DFT results

LAK on r²SCAN geometries predicts that an In atom (bonded to 5 O; 2.52 Å from the defect) at interstitial H (charge -1; as a hydroxyl; nearest metals In at 2.5 Å, Zn at 2.6 Å, Ga at 2.6 Å, In at 2.6 Å and In at 3.0 Å) in amorphous In-Ga-Zn oxide (In:Ga:Zn = 2:1:1) (remark: such values missed their lab check, which had only other elements; a learned potential made the glass; it may ionize in a larger cell; metals trap two of the electrons, and in HSE06 such forms are almost never as stable as charge +1; includes a lasting rearrangement of the glass; the sign means little, as η is near 1) has a C_Q(¹¹⁵In) of 119 MHz. DFT-r2SCAN gives an In atom (bonded to 6 O; 3.41 Å from the defect) at interstitial H (charge -1; as a hydroxyl; nearest metals Zn at 2.6 Å, Zn at 2.7 Å, In at 2.7 Å, Ga at 3.1 Å and Ga at 3.3 Å) in a-InGaZnO4 (remark: such values missed their lab check, which had only other elements; a learned potential made the glass; metals trap two of the electrons, and in HSE06 such forms are almost never as stable as charge +1; includes a lasting rearrangement of the glass) a C_Q(¹¹⁵In) of -138 MHz and a η_Q of 0.62.